We ran r²SCAN on Sc2Ru3Si (P63/mmc) (remark: the magnetic order is undecided) and found that its net moment is 0.30 μB per atom.
We ran r²SCAN on KSnAsS (P3m1) and found that its net moment is 0.00 μB per atom.
We ran r²SCAN on TaVC2 (P63/mmc) and found that its net moment is 0.00 μB per atom.
We ran HSE on LuAuO2 (R-3m) and found that its net moment is 0.00 μB per atom.
When KHCl2 (R-3m) is calculated with r²SCAN+rVV10, the net moment is 0.00 μB per atom.
We ran r²SCAN+rVV10 on K3VO4 (I-42m) and found that its net moment is 0.00 μB per atom.
We ran r²SCAN on Cu6TaVSe8 (P-4m2) and found that its net moment is 0.00 μB per atom.
When Li2ZnSn (F-43m) is calculated with r²SCAN, the net moment is 0.00 μB per atom.